Crystal & Space group & Case & Functional & Remark & Result \\
\hline
monoclinic ReI$_{3}$ (rhenium triiodide) & P2$_{1}$/m & I monovacancy, site 4f at 0.15 0.59 0.98 & HSE06 & - & donor level (0/+) above E$_{v}$ 0.57 eV; donor level (0/+) below E$_{c}$ 0.76 eV \\
monoclinic Ca$_{2}$Ge$_{3}$O$_{8}$ & C2/m & Ca antisite on the Ge site, site 4h at 0 0.26 0.5 & r2SCAN with HSE06 band edges & further charges may be stable & double acceptor level (2−/−) above E$_{v}$ 2.00 eV; double acceptor level (2−/−) below E$_{c}$ 3.06 eV \\
CrVO4-type indium phosphate & Cmcm & Zn incorporated on the In sublattice & HSE06 & further charges may be stable & acceptor level (−/0) above E$_{v}$ 0.65 eV; acceptor level (−/0) below E$_{c}$ 3.81 eV \\
rhombohedral CdGaSbSe & R3m & Li incorporated on the Cd sublattice & DD-RSH-CAM & - & acceptor level (−/0) above E$_{v}$ 0.03 eV; acceptor level (−/0) below E$_{c}$ 1.11 eV \\
orthorhombic Ag$_{3}$NbSe$_{2}$S$_{2}$ & Cmm2 & Pm incorporated on the Ag sublattice, site 4c at 0.25 0.25 0.5 & HSE06 & 4f levels left out & double donor level (+/2+) above E$_{v}$ 0.45 eV; double donor level (+/2+) below E$_{c}$ 1.83 eV; donor level (0/+) above E$_{v}$ 1.19 eV; donor level (0/+) below E$_{c}$ 1.09 eV \\
orthorhombic KCuS & Pnma & Cl incorporated on the S sublattice & DD-RSH-CAM & - & transition level (−/+) above E$_{v}$ 3.25 eV; transition level (−/+) below E$_{c}$ 1.41 eV \\
tetragonal yttrium fluorosulfide & - & Cl incorporated on the S sublattice & r2SCAN with HSE06 band edges & - & donor level (0/+) above E$_{v}$ 2.26 eV; donor level (0/+) below E$_{c}$ 0.02 eV \\
diamond cubic silicon & Fd$\bar{3}$m & complex formed by a substitutional Ge dopant and a substitutional In dopant & HSE06 & Ge_Si–In_Si(+1) may not be converged; Ge_Si–In_Si(0) may not be converged; at or just beyond a band edge in HSE06 & donor level (0/+) above E$_{v}$ -0.04 eV; donor level (0/+) below E$_{c}$ 1.18 eV \\